Computed values

Formula & Space group & Case & Functional & Remark & Result \\
\hline
BiTiNbO6 & Pna21 & - & DFT-r2SCAN & - & ΔH$_{f}$ -2.6 eV per atom \\
Si$_{2}$(CN$_{2}$)N$_{2}$ & Aea2 & - & r2SCAN+rVV10 & - & atomic volume 13 Å³/atom \\
CoRu$_{3}$ & P$\bar{6}$m2 & (0001) face & RPBE & - & E$_{ads}$ of CO (RPBE) -1.631 eV \\
SrPd4Bi12 & Im-3 & - & r2SCAN+rVV10 & - & G 18 GPa; Young's modulus (Y) 50 GPa \\
Gd2S3-type Y$_{2}$O$_{3}$ & Pnma & interstitial As (As$_{\mathrm{i}}$) & r2SCAN, against HSE06's band edges & - & donor level below the CBM 1.33 eV; acceptor charge transition level referenced to the VBM 2.94 eV; energy separation between the deepest defect level and the nearest band edge 1.85 eV \\
Co13Ni16 & I-43m & - & DFT-r2SCAN & - & bulk modulus K 214 GPa \\
BaGaBi$_{2}$ & C2/c & neutral Ga-site vacancy (V$_{\mathrm{Ga}}$) & r2SCAN+rVV10 & - & total magnetic moment change ΔM upon vacancy formation 0.00 μB \\
In2V2O7 & C2/m & - & r2SCAN+U+rVV10 & the magnetic order is undecided & magnetic moment per atom 0.2 μ_B/atom \\